When the O atom (of those within 4 Å) whose 1s level changes most at an O vacancy holding one H (charge +1) in amorphous In-Zn-O with In:Zn = 1:3 is calculated with LAK ΔSCF on r²SCAN geometries (remark: not checked against measurements; a learned potential made the glass; some sites aren't minima in HSE06; some sites include a lasting rearrangement of the glass), the 1σ spread of the O 1s core-level binding-energy shift over 21 sites is 0.32 eV.
We ran r²SCAN+rVV10 on a C atom (bonded to 3 H and Si; one of 2 alike) of intact adsorbed SiMe2(NMe2)2 on bare Ta(110) slab (at a coverage of 0.81/nm²) (remark: at best metastable, as a reacted form is lower) and found that its minimum bond distance r_min(C–H) is 1.09 Å, its longest C–H bond is 1.10 Å, its d(C–Si) is 1.86 Å and its height relative to the topmost heavy atom of the surface before adsorption is 3.5 Å.
We ran r²SCAN ΔSCF on r²SCAN+rVV10 geometries on an O atom (bonded to C; accepting an H bond from O; one of 5 alike) of intact adsorbed dicobalt hexacarbonyl tert-butylacetylene on (-111)-oriented monoclinic ZrO2 after surface hydroxylation (4.5 × 10¹⁴ OH/cm² in bridging sites) (at a coverage of 0.75/nm²) (remark: its lab check passed, but had no case like this; at best metastable, as a reacted form is lower; less sure, as electrons probably drifted into a level that the hole pulls down) and found that its O 1s binding energy (referenced to the vacuum level of the adsorbate-free surface, calibrated to one measured line) is 538.86 eV, its O 1s chemical shift referenced to the substrate's own O 1s line is 4.20 eV and its final-state relaxation term in BE(O 1s) − BE(substrate O 1s) is 0.88 eV.
We ran CCSD(T)//ωB97X-D3(BJ) on gaseous RhO (name: rhodium monoxide) (remark: spin-contaminated) and found that its adiabatic electron affinity is 1.56 eV.
When cleavage on the (11-22) plane of aluminum nitride in P6_3mc (wurtzite structure, corrugated cleavage surface, 0.31 Å interlock between the halves, Al and N terminations) is calculated with DFT-r2SCAN (remark: not checked against measurements; may depend on the slab's thickness), the Griffith work of fracture after relaxation in a 1×1 in-plane cell (both fracture surfaces together) is 7.62 J/m2.
We ran DD-r²SCAN on an As substitutional on Ge complexed with a N substitutional on O in rutile germanium dioxide in P4_2/mnm (charge-state-specific ground-state geometry) (remark: the supercell may bias an open shell's anisotropy; not checked against measurements) and found that its algebraically smallest eigenvalue of Pij, the elastic dipole tensor, in the +1 charge state with EF at the valence-band edge (positive if the crystal expands) is -2.3 eV, its second-largest principal value of the elastic dipole tensor Pij at q = +1 with the Fermi level at the valence band edge (positive sign for expansion) is 2.0 eV and its highest principal component of the elastic dipole tensor, P_max (charge state +1, Fermi level at the valence band maximum, positive for expansion of the host) is 5.7 eV.
We ran r²SCAN+rVV10 on the reaction AlHMe2 → AlMe2* + H* (dissociative adsorption) on clean (0001) surface of Co (0.84 nm² surface cell) (remark: not checked against measurements) and found that its E_rxn (product vs. separated reactants) is -2.44 eV and its reaction energy for the lowest-energy site found, from separated reactants to product is -2.51 eV.
We ran BEEF-vdW on rev-vdW-DF2 geometries on an ordered monolayer of the amine C10H6F17N (R-NH2 → RNH2*, R = 1H,1H,2H,2H-perfluorodecyl) on pristine TiN(100) (remark: not checked against measurements; a small difference, which magnifies errors) and found that its grafting energy per additional molecule between grafting densities of 2.80 and 3.20 nm⁻² (negative = favourable) is -1.7 eV and its grafting energy per additional molecule between grafting densities of 3.20 and 3.74 nm⁻² (negative = favourable) is -1.1 eV.
When an In atom (bonded to 6 O; 3.85 Å from the defect) at interstitial H (charge -1; as H on metal; nearest metals In at 1.8 Å, In at 2.0 Å, Ga at 3.2 Å, Zn at 3.3 Å and Ga at 3.5 Å) in amorphous InGaZnO_x (In/Ga/Zn molar ratio 3/1/1) is calculated with DFT-r2SCAN (remark: such values missed their lab check, which had only other elements; a learned potential made the glass; usually not the lowest form at this charge; the sign means little, as η is near 1), the ¹¹⁵In quadrupolar coupling constant C_Q is -153 MHz and the asymmetry parameter of the nuclear quadrupole interaction is 0.96.
When the reaction SiH2I2* → SiH2I* + I* on Si-terminated tetragonal MoSi2(112) precovered with 5.6 I per nm² (1.24 nm² cell) is calculated with rev-vdW-DF2 (remark: not checked against measurements; the surface itself rearranges; the layer rearranges into a higher form than its reference, and a lower one may exist; an adsorbed state may be short-lived; the search may have missed a lower arrangement of the layer), the energy change of the surface reaction, each species adsorbed on its own is 0.43 eV.
When the etch step (*O)2SiCl2 + HCl(g) + H2O(g) → (*O)SiCl3 + *OH + H2O(g) (HCl breaking the Si-O back bond, with H2O as the proton's relay) on α-quartz SiO2(0001) with 9.7 geminal silanols per nm² (1.44 nm² cell) is calculated with HSE06-D3(BJ)//r²SCAN+rVV10 with a ωB97M-V cluster correction (remark: not checked against measurements; a proton is already shared or passed in the adsorbed state), the coadsorption energy E_coads of both reactant molecules (negative = bound) is -0.83 eV.
When the aqueous cleavage of the Ti-O bond of Ti(OH)3-OTi(OH)3 (a cluster model of TiO2) by HF2⁻ (4 further explicit waters, etchant at 1 mol/L, a path on which the metal first binds the new group) is calculated with ωB97M-V/SMD//B3LYP-D4 (remark: this method missed its lab check; includes the metal's uptake of water; the metal may hold too few waters; forms with a further bridge, which can be much lower, were left out), the Eel(reactant complex) − Eel(separated reactants) is -103.8 kJ mol⁻¹, the electronic energy of the first saddle point (Ti–F bond formation) measured from the separated reactants is -97.3 kJ mol⁻¹, the electronic energy of the 1st intermediate (target bond intact, non-water ligand added to the metal) minus the sum of the electronic energies of the isolated reactants is -135.3 kJ mol⁻¹, the TS2 electronic energy referenced to the free reactants (Ti-F bond-forming step) is -111.1 kJ mol⁻¹, the Eel(INT2) − Eel(separated reactants) with the bond intact and a new non-H2O ligand on the metal is -155.0 kJ mol⁻¹ and the relative electronic energy of TS3 (Ti-O scission, separated reactants set to zero) is -114.9 kJ mol⁻¹.
We ran ωB97M-V//ωB97X-D3(BJ) on the gas-phase ligand exchange Ni(CH2CHCH2)Cp + Al(N(CH3)2)3 → Ni(N(CH3)2)Cp + Al(CH2CHCH2)(N(CH3)2)2 (remark: not checked against measurements) and found that its enthalpy of reaction at 298 K is 116.0 kJ mol⁻¹, its reaction Gibbs free energy (T = 100 °C, p = 1 bar) is 95.9 kJ mol⁻¹, its reaction Gibbs free energy (T = 200 °C, p = 1 bar) is 91.3 kJ mol⁻¹, its reaction Gibbs free energy (T = 300 °C, p = 1 bar) is 86.8 kJ mol⁻¹ and its reaction Gibbs free energy (T = 400 °C, p = 1 bar) is 82.4 kJ mol⁻¹.
We ran ωB97X-D3(BJ) on the gas-phase insertion Pt(MeCp)(CH3)3 + SiHCl → Pt(SiHClCH3)(MeCp)(CH3)2 and found that its d(Pt-C) for the reacting bond of reactant 1 is 2.05 Å, its Mayer bond order (MBO) of the reactive Pt–C bond in the first reactant is 0.95 and its net charge on the Pt atom in reactant 1 by Hirshfeld partitioning is 0.49 e.
We ran rev-vdW-DF2 with HSE06 band edges on a Mg substitutional on Si in GeSi3 in P-4m2 (at the 2g position of the ordered alloy, a site surrounded by 2 Si and 2 Ge atoms at 2.38 Å on average, with chemical potentials set to their elemental values) (remark: not checked against measurements) and found that its energy of defect formation with the Fermi level at the gap centre is 2.08 eV and its most stable charge state with the Fermi level at midgap is -1 e.
When gaseous C6H5Cl (name: chlorobenzene) is calculated with G0W0@ωB97X-D3(BJ)//ωB97X-D3(BJ), the electron binding energy of occupied level 1, numbered downward from the highest with degenerate levels taken together is 9.2 eV, the electron binding energy of occupied level 2, numbered downward from the highest with degenerate levels taken together is 9.7 eV, the electron binding energy of occupied level 3, numbered downward from the highest with degenerate levels taken together is 11.6 eV, the electron binding energy of occupied level 4, numbered downward from the highest with degenerate levels taken together is 12.0 eV, the electron binding energy of occupied level 5, numbered downward from the highest with degenerate levels taken together is 12.9 eV and the electron binding energy of occupied level 6, numbered downward from the highest with degenerate levels taken together is 13.6 eV.
When the etch step O3(g) → O (on 1 Se) + O2 (near the surface, with no covalent bond to it) (O3 breaking its O-O bond) on ML WSe2 (1.51 nm² surface cell) is calculated with r²SCAN+rVV10, the O···O separation in the transition state, a bond that is broken is 1.66 Å and the lower bound on the barrier's imaginary frequency along the reaction coordinate at the transition state is 535 cm^-1.
When interstitial H in amorphous In-Ga-Zn oxide (In:Ga:Zn = 1:3:6) (154-atom sample no. 2) is calculated with r²SCAN + transition-state theory (remark: a learned potential made the glass; the activation energy is too high, to judge by measurements), the log10 of the frequency factor D0 for diffusion in cm²/s, charge +1, 100–400 °C is -0.7.
When an ordered monolayer of the phosphonic acid C7H9O3P (R-PO(OH)2 → RPO3H* + ½ H2, R = benzyl) on pristine NiAl(110) (molecular coverage 3.46 nm⁻², 2 per periodic cell) is calculated with optB88-vdW on rev-vdW-DF2 geometries (remark: this kind of calculation missed its lab check; such changes were mostly too negative; noisy by about 0.05 eV), the work function change upon coating is -1.45 eV.
We ran transition-state theory with Eckart tunneling on PBE0-D3(BJ)//ωB97X-D3(BJ) on the gas-phase protolysis Nb(CH3)3Cl2 + HI → Nb(CH3)2Cl2I + CH4 (remark: the same calculation in ωB97M-V missed its lab check on rates) and found that its log10 of the bimolecular rate constant in cm³/(molecule·s) at 100 °C (high-pressure limit) is -17.6, its log10 of the bimolecular rate constant in cm³/(molecule·s) at 200 °C (high-pressure limit) is -16.8, its log10 of the bimolecular rate constant in cm³/(molecule·s) at 300 °C (high-pressure limit) is -16.2 and its log10 of the bimolecular rate constant in cm³/(molecule·s) at 400 °C (high-pressure limit) is -15.7.
When a La substitutional on Hf complexed with Cu in an interstitial position in monoclinic hafnium oxide in P2_1/c (overall spin moment 0 μB when the defect charge is +2, 1 μB when it is +1, metastable arrangement when it is +1) is calculated with DD-r²SCAN (remark: the host also self-traps holes; such values missed their lab check), the vertical photoluminescence energy for hole capture at charge +1 is 0.23 eV and the E_opt (vertical), hole photoionization to the valence band from charge +2 is 2.44 eV.
When C substituting for Si close to the interface between Al2O3 and 4H-SiC(0001) (1.0 Å into 4H-SiC from interface 1, the Si face (0001) against Al2O3, site bonded to 3 C + 1 O) is calculated with DFT-HSE06 (remark: one site in one model), the total spin moment in charge state +2 is 0.00 μB, the shortest bond distance from the C atom, to a neighbouring O, charge state +2 is 1.333 Å and the atomic charge of C in the intrinsic atomic orbital basis, charge state +2 is 0.43 e.
We ran harmonic transition-state theory on optB88-vdW//rev-vdW-DF2 on the reaction Al(C2H5)2(Cp)* → Al(C2H5)2* + (Cp)* on Al/Cu-terminated η2-CuAl(001) (axes b < c < a) (remark: the same calculation in rev-vdW-DF2 missed its lab check on barriers) and found that its log10 of the reverse rate constant in s⁻¹ at 300 °C, per site at unit coverages is 6.3 and its log10 γ at 300 °C, γ = reaction probability per gas-surface collision is 0.0.
We ran ωB97M-V/SMD//B3LYP-D4 on the third transition state in the aqueous cleavage of the Ge-Ge bond of GeH(OH)2-GeH3 (a cluster model of germanium) by NH2O⁻ (3 further explicit waters, etchant at 1 mol/L, associative path; at this point: H transfer) and found that its intrinsic atomic orbital partial charge on the central germanium atom is 1.44 e and its intrinsic atomic orbital (IAO) charge of the departing germanium is -0.07 e.